- ordered Sn₀.₅Ge₀.₅ (P3m1): r²SCAN (remark: without LO-TO splitting) ω_max(Γ) 254 cm⁻¹
- K₂Sr₂AsPO₈ (Amm2), on the lattice of Sr2Ag2AsPO8: r²SCAN (remark: without LO-TO splitting) ω_max(Γ) 1109 cm⁻¹